According to r²SCAN, Ti₄Rh₃ (R-3, No. 148) has a width of the hyperbolic frequency range of 0.00 eV and an average imaginary part of the interband relative permittivity (800–2500 nm) of 61.

At the r²SCAN level, CoNi₃Cu (R3m, No. 160) shows a width of the hyperbolic frequency range of 0.00 eV and an average imaginary part of the interband relative permittivity (800–2500 nm) of 38.

At the r²SCAN level, Y₄Pd₃Au (Pmm2, No. 25) shows a width of the hyperbolic frequency range of 0.00 eV and an average imaginary part of the interband relative permittivity (800–2500 nm) of 32.

At the r²SCAN level, Mg₂MnNi₂ (Immm, No. 71) shows a width of the hyperbolic frequency range of 0.00 eV and an average imaginary part of the interband relative permittivity (800–2500 nm) of 32.

According to r²SCAN, La₃Ag₃Ga₂ (Cmcm, No. 63) has a width of the hyperbolic frequency range of 0.00 eV and an average imaginary part of the interband relative permittivity (800–2500 nm) of 42.

According to r²SCAN, TiNb₃ (P4/mmm, No. 123) has a width of the hyperbolic frequency range of 0.00 eV and an average imaginary part of the interband relative permittivity (800–2500 nm) of 44.

At the r²SCAN level, CaCu6Al6 (Immm) shows a width of the hyperbolic frequency range of 0.00 eV and an average imaginary part of the interband relative permittivity (800–2500 nm) of 43.

At the r²SCAN level, Cu6Zn2Sn (C2/m) shows a width of the hyperbolic frequency range of 0.00 eV and an average imaginary part of the interband relative permittivity (800–2500 nm) of 27.

According to r²SCAN, BaPd₄SnAs₂ (P4/mmm, No. 123) has a width of the hyperbolic frequency range of 0.00 eV and an average imaginary part of the interband relative permittivity (800–2500 nm) of 32.

According to r²SCAN, SrCaCuAu (Amm2, No. 38) has a width of the hyperbolic frequency range of 0.00 eV and an average imaginary part of the interband relative permittivity (800–2500 nm) of 27.

According to r²SCAN, Sr₂Au₃Ga₄Al (P-4m2, No. 115) has a width of the hyperbolic frequency range of 0.00 eV and an average imaginary part of the interband relative permittivity (800–2500 nm) of 33.

According to r²SCAN, Ca2MgIr3Ge4 (P-4m2) has a width of the hyperbolic frequency range of 0.00 eV and an average imaginary part of the interband relative permittivity (800–2500 nm) of 43.

According to r²SCAN, Mg₂CuZn (Cmcm, No. 63) has a width of the hyperbolic frequency range of 0.00 eV and an average imaginary part of the interband relative permittivity (800–2500 nm) of 58.

At the r²SCAN level, Fe₃Ge (Pmmn, No. 59) shows a width of the hyperbolic frequency range of 0.00 eV and an average imaginary part of the interband relative permittivity (800–2500 nm) of 39.

According to r²SCAN+rVV10, La₆P₂NSe₃ (C2/m, No. 12) has a width of the hyperbolic frequency range of 0.00 eV and an average imaginary part of the interband relative permittivity (800–2500 nm) of 5.9.

At the r²SCAN level, Pd3PtB (Imma) shows a width of the hyperbolic frequency range of 0.00 eV and an average imaginary part of the interband relative permittivity (800–2500 nm) of 42.